crystal & symmetry & case & method & result & experimental value \\
\hline
SiS$_{2}$ & P3$_{2}$21, trigonal & - & DFT (r2SCAN) & lowest optical phonon frequency at Γ (imaginary shown as negative) 64.28 cm⁻¹; average ε$_{∞}$ 5.390; static refractive index n(0) averaged over directions 2.322; refractive index difference n$_{e}$ − n$_{o}$ 0.117 & - \\
Ga$_{3}$V$_{2}$Ti & Cmmm, orthorhombic & -1.2% uniaxial strain along [010] & r²SCAN+SOC & theoretical band-gap energy 0.00 eV & - \\
Al$_{4}$PAs$_{3}$ & Pmm2, orthorhombic & -3% uniaxial strain along [001] & DFT (r2SCAN) & strain energy E$_{s}$ 5.091 meV/atom; uniaxial stress (tension positive) -2.348 GPa & - \\
CsCl-type RuSi & Pm$\bar{3}$m, cubic & -2.4% uniaxial strain along [111] & MS2 & mean density of states in a window of roughly ±0.2 eV centred on E$_{F}$ 0.110 states/eV per atom & - \\
rhombohedral BiFeO3 & R3c & - & vdW-DF-cx & largest on-site spin moment 3.630 μ_B & ordered moment 3.8 μB (for Fe, approximate) \\
Ru$_{3}$Nb$_{2}$La & P4/mmm, tetragonal & +1.6% biaxial strain in the (100) plane & DFT (r2SCAN) & volume per atom 18.4 Å³ per atom & - \\
PtTi$_{3}$Hf$_{2}$ & R$\bar{3}$m, rhombohedral & - & PET-OMAD-S (machine-learned potential) & C$_{44}$ 56.33 GPa; ν (Hill average) 0.359; longitudinal sound velocity v$_{l}$ (polycrystalline) 3.885 km s⁻¹; S-wave velocity of the polycrystalline material 1.824 km s⁻¹; elastic-constant Debye temperature T$_{D}$ 234.7 K & - \\
Al$_{5}$Ga$_{3}$Sb$_{8}$ & R3m, rhombohedral & - & HLE16 & directionally averaged hole effective mass (harmonic mean) 0.113 mₑ & - \\